Calculated properties

Q: What does r2SCAN+U give for F6Fr2Np (space group P-3m1)?
A: The Np spin moment magnitude (with SOC) is 2.45 Bohr magnetons and the net μ_spin (SOC) is 2.87 μB per formula unit.

Task: estimate the DFT (r2SCAN) result for AsCuGeHf (space group P4/nmm).
Answer: occupation n_5d per Hf atom 3.2, DOS-weighted average of E − EF over occupied Hf 5d states -3.46 eV, occupation n_3d per Cu atom 9.7, DOS-weighted average of E − EF over occupied Cu 3d states -3.82 eV, occupation n_4s per Ge atom 1.3 and DOS-weighted average of E − EF over occupied Ge 4s states -9.19 eV